Simulation summary

K2NiF4-type strontium orthotitanate
functional: derived from the RPA on formation and cohesion (on PBEsol's orbitals)
formation energy per O atom by the RPA: -5.73 eV

Ba2LaAl2NbO9 (P-3m1)
functional: derived from the RPA on formation and cohesion (on PBEsol's orbitals)
formation energy per O atom by the RPA: -5.46 eV

La2MgZrO6 (R-3)
functional: derived from the RPA on formation and cohesion (on PBEsol's orbitals)
formation energy per O atom by the RPA: -5.83 eV